First-principles data

Zn grown pseudomorphically on Ag(100), 1 atomic layer by r2SCAN+rVV10 -> work function 4.17 eV, shortest distance from the first layer to substrate Ag 2.73 Å, Bader charge per atom of the first layer 0.13 e, magnitude of the top layer's Hirshfeld spin moment per atom 0.00 μB
unsaturated bond on a Si atom bonded to three C atoms, close to the interface of SiO2 on the polar faces of 4H-SiC, model 3, 0.6 Å into the 4H-SiC from interface 1, the Si face, (0001), of 4H-SiC against SiO2, total charge +1, reaction: Si-H + H in a bond of the channel → bare Si + H2 by HISS (remark: one path at one site in one model; the same calculation in HSE06 missed its lab check) -> forward barrier 1.28 eV, reverse barrier 1.12 eV, reaction energy (final less initial state) 0.16 eV
clean NiAl(110), intact adsorbed C2H4, surface concentration Γ = 1.08 nm⁻² by r2SCAN on r2SCAN+rVV10 geometries -> work function with the adsorbate 4.30 eV
first transition state in the aqueous cleavage of the Si-O bond of Si(OH)-O at a corner of the cage Si4O6, whose other corners bear H (a cluster model of SiO2) by water, 3 further explicit waters, in pure water, associative path; at this point: Si-O forms by B3LYP-D4/C-PCM -> Si-O distance (bond to the leaving group) 1.673 Å, magnitude of the imaginary frequency 111 cm-1, Si-O distance (forming bond) 2.321 Å, angle between the forming bond and the bond to the leaving group 83 degrees